monoclinic HfO2 (P21/c), La on Hf's site next to Ta on Hf's site, charge -1, spin 1/2, about C1 symmetry | DFT-HSE06 | sum of Hf atomic spin populations 0.07 electrons | sum of La atomic spin populations 0.00 electrons | sum of O atomic spin populations 0.25 electrons | sum of Ta atomic spin populations 0.67 electrons